LaAlO3 (Imma) was studied in PBEsol, where its longest distance from O to its first shell of neighbours equals 1.899 Å.

Within PBEsol, GeSiO4 (P2_12_12) (ε_biax = +1.2% in the (100) plane) is found to have a longest distance from O to its first shell of neighbours of 1.946 Å and a strain normal to the (100) plane of -0.916 %.

Within r2SCAN, WTiO4 (Pmn2_1) (at 6 GPa) is found to have a longest distance from O to its first shell of neighbours of 2.062 Å and a change in volume of -2.245 %.

Within PBE, hafnium titanate (HfTiO4) (Cm) (-1% [010] uniaxial strain) is found to have a longest distance from O to its first shell of neighbours of 2.357 Å and a mean transverse strain of 0.273 %.